First-principles data

| Compound | Symmetry | Theory | Remark | Electron effective mass m* [m0] |
|---|---|---|---|---|
| K5CuSbAs | R3m | r2SCAN meta-GGA | - | 0.23 |
| CsRbK2ZnSb2 | R3m | r2SCAN+D4 | - | 0.27 |
| SrCaNI | R-3m | SCAN+rVV10 | - | 0.52 |
| Al2NP | Pmc21 | mBJ | - | 0.30 |
| Al4SnSiS2 | I-4 | DFT-LDA | - | 0.33 |
| ordered Sn0.5Ge2.5N4 | F-43m | r2SCAN meta-GGA | - | 0.18 |
| Sn2SSeTe2 | C2 | DFT (PBEsol) | - | 0.11 |
| TiSiO4 | Cmmm | vdW-DF3-opt1 | - | 0.84 |
| NaCd2GaS4 | I-42m | N12 | - | 0.21 |
| Ba2SrCaO4 | P2/m | r2SCAN meta-GGA | - | 0.54 |
| Si3GeSn2 | I-4m2 | DFT (PBEsol) | doubtful: the gap is so narrow that the bands may be inverted | 0.05 |
| Mg2CuInS4 | I-42m | r2SCAN+D3(BJ)-ATM | - | 0.23 |